Relaxed structures from a DFT study of interstitial Na at the threading edge (a-type) dislocation in ZnO (P63mc)

They can include metastable forms and reference structures, such as a clean host or a free molecule. Learned potentials proposed many of the starting structures, and made any amorphous part.

The defect in the dipole's cell (NaO340Zn340, charge +1), relaxed in r2SCAN:
681
Lattice="27.3351 0 0 1.646 28.0585 -0.0001 0 0 10.4225" pbc="T T T"
Zn 19.634 0.169 0.011
Zn 23.023 0.227 0.008
Zn 16.251 0.259 0.002
Zn 26.514 0.422 0
Zn 25.733 17.348 0.001
Zn 1.45 17.53 0.003
Zn 18.511 20.11 0.031
Zn 15.499 20.318 0.003
Zn 27.137 20.291 0.04
Zn 2.918 20.446 0.004
Zn 12.41 20.453 0.001
Zn 17.548 22.968 0.012
Zn 14.256 23.152 0.003
Zn 28.561 23.159 0.023
Zn 4.433 23.268 0.003
Zn 19.547 25.528 0.023
Zn 16.105 25.752 0.006
Zn 26.542 25.82 0.027
Zn 2.613 25.907 0.002
Zn 12.71 25.935 -0.001
Zn 23.991 20.053 0.084
Zn 25.682 23.253 0.055
Na 23.202 22.945 1.102
O 3.329 8.9 1.941
O 9.093 9.183 1.939
O 6.167 9.275 1.922
O 1.589 11.714 1.948
O 10.726 11.926 1.942
O 4.551 12 1.935
O 7.663 12.098 1.942
O 21.295 14.059 1.947
O 2.993 14.767 1.95
O 6.088 14.9 1.95
O 22.804 16.859 1.926
O 19.8 16.99 1.947
O 21.32 19.723 1.912
O 25.24 23.046 1.883
O 19.663 0.093 2.002
O 23.012 0.142 1.998
O 16.262 0.228 1.994
O 12.826 0.444 1.987
O 26.498 0.37 1.985
O 2.609 0.552 1.983
O 9.407 0.645 1.987
O 6.024 0.682 1.986
O 21.331 2.85 1.98
O 17.986 2.872 1.984
O 24.708 2.915 1.98
O 14.594 3.011 1.981
O 0.827 3.102 1.976
O 11.159 3.233 1.983
O 4.283 3.321 1.982
O 7.717 3.464 1.996
O 19.674 5.602 1.971
O 22.996 5.61 1.969
O 16.354 5.673 1.971
O 26.349 5.704 1.967
O 12.989 5.835 1.971
O 2.431 5.905 1.965
O 9.548 6.117 1.981
O 5.906 6.237 1.984
O 21.32 8.405 1.96
O 18.142 8.453 1.96
O 24.5 8.466 1.958
O 15.011 8.604 1.958
O 27.636 8.636 1.954
O 11.956 8.817 1.951
O 19.755 11.258 1.955
O 22.861 11.264 1.955
O 16.692 11.42 1.954
O 25.932 11.428 1.953
O 13.68 11.645 1.952
O 18.261 14.224 1.95
O 24.359 14.195 1.951
O 15.271 14.484 1.955
O 27.319 14.549 1.958
O 12.281 14.715 1.95
O 9.222 14.882 1.95
O 16.85 17.321 1.962
O 25.706 17.4 1.976
O 13.844 17.527 1.959
O 1.423 17.556 1.965
O 4.515 17.692 1.959
O 7.655 17.736 1.958
O 10.783 17.677 1.958
O 18.515 20.16 1.986
O 23.939 20.24 2.02
O 15.503 20.332 1.966
O 27.083 20.324 1.993
O 2.886 20.457 1.968
O 6.066 20.532 1.965
O 9.254 20.531 1.964
O 12.411 20.46 1.965
O 21.021 22.666 2.006
O 17.594 22.96 1.995
O 14.268 23.144 1.981
O 28.435 23.133 1.987
O 4.393 23.252 1.977
O 7.683 23.293 1.974
O 10.972 23.256 1.975
O 22.991 25.326 2.004
O 19.553 25.493 2.018
O 16.11 25.73 1.993
O 26.523 25.728 2
O 2.603 25.874 1.983
O 12.712 25.92 1.984
O 5.992 25.993 1.981
O 9.351 26.009 1.981
Zn 19.654 1.998 2.603
Zn 16.254 2.12 2.603
Zn 23.029 2.05 2.601
Zn 12.825 2.33 2.6
Zn 26.482 2.256 2.6
Zn 2.606 2.439 2.598
Zn 9.389 2.539 2.6
Zn 6.03 2.574 2.6
Zn 21.336 4.732 2.597
Zn 17.998 4.755 2.598
Zn 24.692 4.801 2.594
Zn 14.635 4.889 2.596
Zn 0.767 4.978 2.592
Zn 11.217 5.106 2.597
Zn 4.226 5.195 2.598
Zn 7.715 5.365 2.6
Zn 16.53 7.535 2.598
Zn 19.717 7.47 2.599
Zn 22.927 7.479 2.597
Zn 26.121 7.563 2.595
Zn 1.912 7.717 2.591
Zn 13.408 7.668 2.595
Zn 10.378 7.849 2.595
Zn 4.9 7.928 2.59
Zn 18.172 10.306 2.599
Zn 21.31 10.261 2.599
Zn 24.449 10.32 2.598
Zn 15.105 10.458 2.595
Zn 27.53 10.487 2.593
Zn 3.183 10.746 2.582
Zn 12.094 10.668 2.587
Zn 9.144 11.015 2.601
Zn 6.131 11.094 2.594
Zn 19.726 13.098 2.598
Zn 22.869 13.107 2.597
Zn 16.675 13.267 2.594
Zn 25.959 13.271 2.595
Zn 13.685 13.499 2.588
Zn 1.578 13.568 2.588
Zn 4.584 13.834 2.595
Zn 10.695 13.766 2.594
Zn 7.65 13.929 2.601
Zn 21.262 15.879 2.599
Zn 24.431 16.022 2.599
Zn 18.211 16.056 2.598
Zn 15.262 16.335 2.596
Zn 27.309 16.407 2.6
Zn 3.018 16.608 2.601
Zn 12.259 16.561 2.596
Zn 6.1 16.742 2.601
Zn 9.201 16.725 2.6
Zn 22.832 18.637 2.571
Zn 19.782 18.801 2.606
Zn 16.925 19.169 2.61
Zn 25.568 19.273 2.628
Zn 1.367 19.4 2.608
Zn 13.91 19.377 2.6
Zn 4.502 19.542 2.6
Zn 10.811 19.528 2.599
Zn 7.662 19.587 2.599
Zn 19.172 21.924 2.609
Zn 15.873 22.161 2.596
Zn 26.802 22.161 2.61
Zn 2.783 22.311 2.603
Zn 12.589 22.311 2.596
Zn 6.053 22.391 2.599
Zn 9.319 22.389 2.598
Zn 17.758 24.825 2.618
Zn 24.876 24.805 2.645
Zn 14.359 25.012 2.603
Zn 28.277 24.999 2.606
Zn 4.331 25.122 2.601
Zn 11.008 25.124 2.601
Zn 7.677 25.161 2.601
Zn 22.99 27.286 2.61
Zn 19.568 27.397 2.616
Zn 16.132 27.613 2.607
Zn 26.462 27.604 2.617
Zn 2.58 27.754 2.604
Zn 12.714 27.803 2.601
Zn 5.994 27.874 2.6
Zn 9.353 27.887 2.603
Zn 21.189 24.573 2.66
Zn 7.599 8.344 2.764
Zn 22.172 21.197 2.816
O 4.876 7.922 4.54
O 3.188 10.747 4.546
O 9.119 10.959 4.55
O 6.147 11.051 4.539
O 21.264 15.882 4.55
O 22.824 18.665 4.517
O 19.654 2.013 4.591
O 16.258 2.131 4.591
O 23.032 2.065 4.588
O 12.829 2.342 4.589
O 26.473 2.264 4.585
O 2.599 2.451 4.587
O 9.395 2.535 4.593
O 6.025 2.57 4.591
O 21.336 4.743 4.577
O 18 4.767 4.578
O 24.689 4.816 4.575
O 14.64 4.901 4.578
O 0.76 4.99 4.573
O 11.219 5.117 4.583
O 4.229 5.209 4.583
O 7.727 5.322 4.599
O 16.533 7.537 4.563
O 19.717 7.475 4.566
O 22.924 7.485 4.564
O 26.114 7.568 4.559
O 1.901 7.716 4.55
O 13.41 7.668 4.558
O 10.377 7.846 4.552
O 7.575 8.037 4.606
O 18.169 10.306 4.561
O 21.309 10.263 4.562
O 24.451 10.32 4.56
O 15.1 10.452 4.559
O 27.533 10.482 4.556
O 12.085 10.662 4.553
O 19.722 13.099 4.557
O 22.872 13.107 4.558
O 16.67 13.264 4.558
O 25.968 13.267 4.557
O 13.674 13.49 4.557
O 1.592 13.559 4.556
O 10.678 13.742 4.554
O 4.598 13.817 4.55
O 7.648 13.906 4.552
O 24.434 16.021 4.555
O 18.222 16.066 4.559
O 15.262 16.327 4.564
O 27.323 16.395 4.57
O 12.253 16.548 4.562
O 3.027 16.601 4.564
O 6.105 16.732 4.561
O 9.198 16.712 4.561
O 19.846 18.838 4.556
O 16.958 19.165 4.576
O 25.599 19.246 4.6
O 1.368 19.4 4.578
O 13.923 19.369 4.572
O 4.502 19.539 4.569
O 10.815 19.521 4.569
O 7.663 19.583 4.568
O 19.221 21.932 4.615
O 15.887 22.16 4.59
O 26.802 22.166 4.594
O 2.768 22.313 4.584
O 12.594 22.311 4.582
O 6.044 22.394 4.579
O 9.318 22.39 4.578
O 17.781 24.828 4.613
O 24.795 24.783 4.625
O 14.37 25.018 4.594
O 28.246 25.009 4.6
O 4.315 25.13 4.589
O 11.01 25.13 4.587
O 7.672 25.168 4.585
O 22.99 27.312 4.607
O 19.576 27.399 4.611
O 16.14 27.623 4.598
O 26.444 27.591 4.604
O 2.568 27.765 4.592
O 12.719 27.81 4.592
O 5.986 27.881 4.589
O 9.351 27.893 4.59
O 22.421 21.418 4.706
O 21.24 24.568 4.655
Zn 5.971 6.3 5.138
Zn 19.65 0.139 5.213
Zn 23.011 0.192 5.209
Zn 16.253 0.256 5.215
Zn 26.501 0.399 5.213
Zn 12.821 0.466 5.208
Zn 2.613 0.578 5.206
Zn 6.023 0.692 5.205
Zn 9.405 0.654 5.205
Zn 17.979 2.901 5.204
Zn 21.33 2.88 5.206
Zn 24.711 2.949 5.199
Zn 14.589 3.034 5.2
Zn 0.831 3.129 5.196
Zn 4.291 3.349 5.193
Zn 11.155 3.252 5.197
Zn 7.715 3.447 5.198
Zn 19.672 5.617 5.196
Zn 22.999 5.626 5.194
Zn 16.346 5.684 5.19
Zn 26.359 5.718 5.183
Zn 12.974 5.844 5.176
Zn 2.456 5.918 5.163
Zn 9.516 6.135 5.156
Zn 21.318 8.407 5.199
Zn 18.14 8.452 5.199
Zn 24.499 8.463 5.196
Zn 15.011 8.596 5.194
Zn 27.632 8.626 5.191
Zn 11.96 8.809 5.191
Zn 3.312 8.898 5.185
Zn 9.065 9.135 5.209
Zn 6.161 9.243 5.194
Zn 19.75 11.252 5.204
Zn 22.863 11.257 5.205
Zn 16.685 11.412 5.199
Zn 25.938 11.416 5.2
Zn 13.673 11.633 5.193
Zn 1.593 11.702 5.19
Zn 10.71 11.901 5.194
Zn 4.56 11.982 5.191
Zn 7.662 12.08 5.202
Zn 21.293 14.047 5.209
Zn 18.253 14.219 5.203
Zn 24.369 14.18 5.208
Zn 15.257 14.469 5.196
Zn 27.335 14.529 5.194
Zn 12.265 14.697 5.198
Zn 3.009 14.752 5.199
Zn 6.095 14.889 5.202
Zn 9.216 14.87 5.202
Zn 22.805 16.864 5.196
Zn 19.805 16.996 5.21
Zn 16.842 17.305 5.206
Zn 25.725 17.358 5.21
Zn 1.44 17.541 5.215
Zn 13.835 17.512 5.207
Zn 4.527 17.684 5.208
Zn 7.658 17.73 5.207
Zn 10.778 17.668 5.207
Zn 18.531 20.138 5.215
Zn 15.508 20.32 5.219
Zn 27.107 20.307 5.233
Zn 2.9 20.45 5.218
Zn 6.073 20.53 5.209
Zn 9.257 20.529 5.209
Zn 12.413 20.453 5.212
Zn 17.594 22.96 5.221
Zn 14.27 23.148 5.213
Zn 28.45 23.147 5.215
Zn 4.396 23.261 5.211
Zn 7.685 23.3 5.209
Zn 10.974 23.261 5.209
Zn 19.543 25.523 5.247
Zn 16.106 25.748 5.222
Zn 26.515 25.747 5.245
Zn 2.602 25.895 5.219
Zn 12.711 25.933 5.211
Zn 5.992 26.007 5.209
Zn 9.351 26.02 5.209
Zn 21.368 19.739 5.286
Zn 23.976 20.096 5.28
Zn 20.993 22.695 5.299
Zn 22.97 25.427 5.251
Zn 25.326 23.099 5.398
O 6.167 9.274 7.133
O 4.551 11.999 7.146
O 22.801 16.886 7.139
O 19.649 0.123 7.205
O 16.261 0.23 7.206
O 23.019 0.167 7.201
O 12.826 0.443 7.198
O 26.489 0.357 7.198
O 2.605 0.548 7.194
O 9.406 0.645 7.198
O 6.023 0.681 7.197
O 17.979 2.883 7.192
O 21.332 2.857 7.192
O 24.713 2.923 7.189
O 14.592 3.013 7.192
O 0.825 3.098 7.187
O 11.159 3.232 7.194
O 4.282 3.319 7.193
O 7.716 3.463 7.207
O 19.674 5.606 7.181
O 22.997 5.614 7.18
O 16.351 5.678 7.181
O 26.351 5.707 7.178
O 12.988 5.837 7.182
O 2.43 5.904 7.176
O 9.547 6.117 7.192
O 5.905 6.235 7.195
O 21.32 8.408 7.171
O 18.142 8.456 7.171
O 24.501 8.468 7.169
O 15.01 8.607 7.169
O 27.636 8.637 7.164
O 11.956 8.817 7.162
O 3.329 8.898 7.152
O 9.093 9.183 7.15
O 19.756 11.262 7.166
O 22.86 11.268 7.166
O 16.694 11.425 7.166
O 25.931 11.429 7.165
O 13.68 11.646 7.162
O 1.591 11.711 7.159
O 10.726 11.926 7.153
O 7.664 12.097 7.153
O 21.296 14.067 7.159
O 18.266 14.235 7.164
O 24.356 14.2 7.163
O 15.271 14.484 7.165
O 27.322 14.542 7.167
O 12.281 14.715 7.161
O 2.995 14.765 7.16
O 6.09 14.9 7.161
O 9.223 14.882 7.161
O 19.81 17.019 7.16
O 16.851 17.32 7.173
O 25.718 17.382 7.185
O 13.845 17.526 7.171
O 1.429 17.552 7.176
O 4.518 17.692 7.17
O 7.657 17.736 7.169
O 10.784 17.677 7.169
O 21.349 19.825 7.205
O 18.516 20.15 7.171
O 23.987 20.188 7.223
O 15.505 20.33 7.18
O 27.098 20.306 7.186
O 2.891 20.455 7.18
O 6.069 20.531 7.175
O 9.255 20.531 7.175
O 12.412 20.459 7.175
O 25.098 22.94 7.248
O 17.598 22.956 7.202
O 14.269 23.143 7.19
O 28.418 23.128 7.182
O 4.388 23.251 7.183
O 7.682 23.293 7.183
O 10.972 23.256 7.185
O 19.566 25.496 7.24
O 16.116 25.727 7.208
O 26.476 25.681 7.222
O 2.588 25.865 7.202
O 12.713 25.919 7.196
O 5.988 25.991 7.193
O 9.35 26.008 7.193
O 21.006 22.689 7.292
O 22.973 25.422 7.253
Zn 19.647 2.017 7.812
Zn 16.254 2.122 7.813
Zn 23.035 2.064 7.811
Zn 26.479 2.246 7.808
Zn 12.824 2.33 7.811
Zn 2.604 2.436 7.808
Zn 9.389 2.538 7.811
Zn 6.029 2.573 7.81
Zn 21.336 4.739 7.808
Zn 17.995 4.763 7.808
Zn 24.695 4.806 7.805
Zn 14.634 4.891 7.807
Zn 0.766 4.974 7.802
Zn 11.217 5.106 7.808
Zn 4.226 5.194 7.808
Zn 7.715 5.365 7.811
Zn 16.53 7.538 7.809
Zn 19.717 7.473 7.81
Zn 22.927 7.482 7.808
Zn 26.121 7.565 7.806
Zn 1.911 7.716 7.802
Zn 13.408 7.67 7.806
Zn 10.378 7.848 7.806
Zn 4.9 7.926 7.801
Zn 18.173 10.31 7.81
Zn 21.31 10.263 7.81
Zn 24.448 10.322 7.809
Zn 15.107 10.461 7.806
Zn 27.529 10.488 7.803
Zn 3.184 10.744 7.792
Zn 12.095 10.668 7.798
Zn 9.144 11.015 7.812
Zn 6.132 11.094 7.805
Zn 19.728 13.103 7.809
Zn 22.868 13.11 7.809
Zn 16.68 13.273 7.805
Zn 25.957 13.274 7.805
Zn 13.687 13.5 7.799
Zn 1.581 13.564 7.799
Zn 4.586 13.832 7.806
Zn 10.696 13.766 7.805
Zn 7.651 13.929 7.812
Zn 21.266 15.89 7.804
Zn 24.423 16.03 7.807
Zn 18.224 16.071 7.809
Zn 15.265 16.335 7.806
Zn 27.318 16.397 7.81
Zn 3.023 16.606 7.81
Zn 12.26 16.561 7.808
Zn 6.103 16.742 7.812
Zn 9.202 16.725 7.811
Zn 22.821 18.668 7.8
Zn 19.812 18.836 7.821
Zn 16.936 19.169 7.816
Zn 25.601 19.247 7.842
Zn 1.375 19.397 7.821
Zn 13.912 19.377 7.811
Zn 4.506 19.542 7.811
Zn 10.812 19.528 7.81
Zn 7.663 19.588 7.81
Zn 19.191 21.904 7.78
Zn 26.79 22.146 7.773
Zn 15.879 22.162 7.8
Zn 2.77 22.314 7.796
Zn 12.591 22.311 7.805
Zn 6.048 22.392 7.805
Zn 9.318 22.39 7.807
Zn 17.771 24.817 7.825
Zn 24.776 24.753 7.834
Zn 14.362 25.01 7.813
Zn 28.252 24.988 7.812
Zn 4.324 25.119 7.81
Zn 11.009 25.123 7.811
Zn 7.675 25.161 7.81
Zn 22.987 27.35 7.806
Zn 19.572 27.399 7.823
Zn 16.133 27.611 7.816
Zn 26.447 27.573 7.805
Zn 2.575 27.749 7.81
Zn 12.714 27.802 7.812
Zn 5.992 27.872 7.81
Zn 9.352 27.887 7.813
Zn 22.452 21.397 7.86
Zn 21.244 24.579 7.853
Zn 7.6 8.344 7.976
O 6.149 11.05 9.75
O 22.837 18.662 9.743
O 19.648 2.032 9.803
O 16.257 2.133 9.802
O 23.034 2.089 9.8
O 12.828 2.344 9.8
O 26.478 2.281 9.793
O 2.602 2.455 9.797
O 9.395 2.537 9.804
O 6.026 2.572 9.802
O 17.998 4.774 9.789
O 21.335 4.753 9.788
O 24.691 4.825 9.786
O 14.639 4.902 9.789
O 0.763 4.997 9.783
O 11.219 5.118 9.794
O 4.231 5.211 9.793
O 7.728 5.322 9.81
O 16.532 7.54 9.774
O 19.717 7.479 9.777
O 22.924 7.489 9.775
O 26.115 7.571 9.77
O 1.903 7.719 9.761
O 13.41 7.669 9.769
O 10.377 7.846 9.763
O 4.877 7.922 9.751
O 7.575 8.037 9.817
O 18.169 10.307 9.772
O 21.309 10.265 9.773
O 24.45 10.321 9.771
O 15.101 10.453 9.77
O 27.533 10.482 9.766
O 3.189 10.747 9.757
O 12.085 10.662 9.764
O 9.12 10.958 9.761
O 19.723 13.099 9.768
O 22.872 13.108 9.77
O 16.671 13.265 9.769
O 25.969 13.266 9.768
O 13.674 13.488 9.768
O 1.594 13.557 9.768
O 10.678 13.741 9.765
O 4.601 13.814 9.761
O 7.65 13.904 9.763
O 21.263 15.882 9.755
O 24.436 16.022 9.765
O 18.227 16.069 9.769
O 15.26 16.323 9.775
O 27.329 16.39 9.783
O 12.252 16.547 9.773
O 3.036 16.594 9.774
O 6.11 16.729 9.772
O 9.199 16.71 9.772
O 19.843 18.845 9.772
O 16.945 19.156 9.786
O 25.624 19.244 9.82
O 1.391 19.387 9.791
O 13.916 19.365 9.783
O 4.517 19.532 9.78
O 10.814 19.519 9.78
O 7.669 19.58 9.779
O 19.129 21.903 9.798
O 26.978 22.13 9.754
O 15.863 22.159 9.797
O 2.83 22.306 9.781
O 12.588 22.309 9.791
O 6.065 22.391 9.786
O 9.323 22.39 9.788
O 17.782 24.829 9.824
O 24.799 24.828 9.843
O 14.368 25.02 9.805
O 28.249 25.01 9.815
O 4.322 25.133 9.799
O 11.011 25.132 9.797
O 7.675 25.17 9.796
O 19.578 27.404 9.823
O 22.99 27.382 9.814
O 16.139 27.626 9.808
O 26.45 27.636 9.798
O 2.571 27.773 9.8
O 12.718 27.811 9.802
O 5.988 27.884 9.799
O 9.352 27.895 9.8
O 22.424 21.474 9.87
O 21.259 24.558 9.883
Zn 5.973 6.301 10.349
Zn 12.82 0.468 10.42
Zn 2.617 0.583 10.417
Zn 6.025 0.694 10.416
Zn 9.406 0.656 10.417
Zn 17.972 2.911 10.418
Zn 21.328 2.892 10.416
Zn 14.587 3.036 10.411
Zn 24.717 2.961 10.412
Zn 0.837 3.138 10.407
Zn 11.155 3.253 10.408
Zn 4.293 3.351 10.404
Zn 7.716 3.447 10.409
Zn 19.67 5.621 10.408
Zn 22.999 5.631 10.405
Zn 16.343 5.688 10.402
Zn 26.362 5.723 10.394
Zn 12.973 5.845 10.387
Zn 2.459 5.921 10.374
Zn 9.516 6.135 10.367
Zn 21.318 8.41 10.411
Zn 18.139 8.454 10.41
Zn 24.5 8.465 10.408
Zn 15.01 8.598 10.406
Zn 27.634 8.628 10.403
Zn 11.96 8.809 10.403
Zn 3.314 8.899 10.396
Zn 9.065 9.134 10.42
Zn 6.162 9.243 10.406
Zn 19.75 11.254 10.416
Zn 22.862 11.258 10.416
Zn 16.685 11.414 10.409
Zn 25.939 11.416 10.411
Zn 13.672 11.632 10.405
Zn 1.594 11.7 10.402
Zn 10.71 11.9 10.405
Zn 4.562 11.98 10.402
Zn 7.663 12.079 10.413
Zn 21.292 14.049 10.419
Zn 18.254 14.221 10.412
Zn 24.37 14.18 10.417
Zn 15.256 14.465 10.409
Zn 27.337 14.524 10.408
Zn 3.012 14.747 10.411
Zn 12.265 14.696 10.409
Zn 6.097 14.887 10.413
Zn 9.217 14.868 10.413
Zn 22.803 16.856 10.406
Zn 19.812 17.004 10.42
Zn 16.839 17.297 10.417
Zn 13.834 17.509 10.417
Zn 4.533 17.679 10.42
Zn 7.661 17.728 10.418
Zn 10.778 17.667 10.418
Zn 21.379 19.804 10.393
Zn 6.081 20.53 10.421
Zn 9.259 20.529 10.421
Zn 20.824 22.665 10.376
Zn 7.696 23.303 10.421
Zn 10.973 23.264 10.421
Zn 22.962 25.535 10.42
Zn 5.998 26.012 10.42
Zn 9.353 26.023 10.419
